DFT results

We ran HSE06 hybrid DFT on the Ba_Hf–F_O center in monoclinic HfO2 (space group #14) and found that its net spin magnetic moment ms at defect charge -1 is 0 Bohr magnetons and its net spin magnetic moment ms at defect charge -3 is 0 Bohr magnetons.